ordered ZrSi0.5Ge0.5O4 (space group Pmmm, No. 47), (010) plane strained biaxially by -0.5%
functional: rigid-ion Morse (force field)
strain energy: 1.162 meV/atom
average in-plane stress (tensile positive): -3.434 GPa

HgCd2S3 (space group I-4m2, No. 119), (001) plane strained biaxially by -1%
functional: r²SCAN
strain energy: 0.832 meV/atom
average in-plane stress (tensile positive): -0.452 GPa

ZrPCl (space group P3m1, No. 156), (0001) plane strained biaxially by +1.6%
functional: DFT-LDA
strain energy: 4.637 meV/atom
average in-plane stress (tensile positive): 2.060 GPa

Ti3CN2 (space group P-3m1, No. 164), (0001) plane strained biaxially by +0.5%
functional: CHGNet 0.3.0 (machine-learned potential)
strain energy: 0.546 meV/atom
average in-plane stress (tensile positive): 1.794 GPa

Zn5MgO6 (space group P31m, No. 157), (10-10) plane strained biaxially by -1%
functional: GGA-PBEsol
strain energy: 1.404 meV/atom
average in-plane stress (tensile positive): -1.738 GPa

ordered Mo0.75W0.25S2, sheet, in-plane strain: +3.2%, biaxial
functional: PET-MAD-S 1.6 (machine-learned potential)
strain energy: 31.64 meV/atom
average in-plane stress σ2D (+ tensile, − compressive): 4.890 N/m

sodium telluride (space group Fm-3m, No. 225), under uniaxial strain of +1.6% in the [111] direction
functional: PW91
strain energy: 0.633 meV/atom
σ_uniaxial (tensile > 0): 0.466 GPa

cubic LAO, under uniaxial strain of +3% in the [001] direction, other dimensions fixed
functional: PET-OMat-S (machine-learned potential)
strain energy: 9.239 meV/atom
σ_uniaxial (tensile > 0): 8.563 GPa

Hf2MgO5 (space group Cmcm, No. 63), under uniaxial strain of +1.5% in the [001] direction
functional: GGA-PBEsol
strain energy: 1.830 meV/atom
σ_uniaxial (tensile > 0): 3.193 GPa

cubic Mn3Ga (space group Fm-3m), +0.5% biaxial strain in the (001) plane
functional: SevenNet-l3i5 (machine-learned potential)
remark: not the ground state
strain energy: 0.132 meV/atom
average in-plane stress (tensile positive): 0.353 GPa

ordered Zn0.25Cd0.75Te (space group P-43m, No. 215), under uniaxial strain of -3.6% in the [110] direction
functional: PBE+D3(BJ)
strain energy: 5.728 meV/atom
σ_uniaxial (tensile > 0): -1.552 GPa

calcite-type VBO3 (space group R-3c), -2.4% biaxial strain in the (0001) plane
functional: GGA-PBEsol
remark: doubtful
strain energy: 13.61 meV/atom